Calculated properties

At the DFT (r2SCAN) level, monoclinic Cs2PbZnO4 in Pc shows a magnetic moment per atom of 0.00 μB per atom.

At the r²SCAN+rVV10 level, Ca4Be3(SeO4)F12 in P-4 shows a magnetic moment per atom of 0.00 μB per atom.

At the hybrid DFT (HSE06) level, LiGa2PN4 in I-4 shows a magnetic moment per atom of 0.00 μB per atom.

According to vdW-DF3-opt2, WSeS in Pm has a magnetic moment per atom of 0.00 μB per atom.

At the DFT (r2SCAN) level, Ti2Os3Al in P-3m1 shows a magnetic moment per atom of 0.00 μB per atom.

According to r²SCAN+rVV10, rhombohedral MgSi4C4O in R3m has a magnetic moment per atom of 0.00 μB per atom.

According to DFT (r2SCAN), monoclinic AgIr(SO4)2 in C2/m has a magnetic moment per atom of 0.00 μB per atom.

At the DFT (r2SCAN) level, trigonal NaNbN2 in P3121 shows a magnetic moment per atom of 0.00 μB per atom.

At the r²SCAN+rVV10 level, trigonal ordered Ga0.75Al0.25Te in P3m1 shows a magnetic moment per atom of 0.00 μB per atom.

According to DFT (r2SCAN), tetragonal Mg2PCl in I-42d has a magnetic moment per atom of 0.00 μB per atom.

According to r²SCAN+rVV10, trigonal Ge3I4Br2 in P-3m1 has a magnetic moment per atom of 0.00 μB per atom.

According to DFT (r2SCAN), orthorhombic rhodium aluminide in Pnma has a magnetic moment per atom of 0.00 μB per atom.

According to DFT (r2SCAN), monoclinic CsTaAs2O6 in Cm has a magnetic moment per atom of 0.00 μB per atom.

At the DFT (r2SCAN) level, tetragonal Ba2LaZr3AsO8 in P4/nmm shows a magnetic moment per atom of 0.00 μB per atom.

At the r²SCAN+rVV10 level, ZnV2O6 in Ccce shows a magnetic moment per atom of 0.00 μB per atom.

At the DFT (r2SCAN) level, monoclinic GaAlC2H6Te2 in P2 shows a magnetic moment per atom of 0.00 μB per atom.